Simulation summary

Q: What does VASP (PBE) give for Si(111) with coverages θ_F = 2/3 and θ_N = 1/3 at strain ε = −1.2%?
A: The energy of grafting is -0.233 eV per site, the surface ionization potential is 5.83 eV and the Eea is 5.37 eV.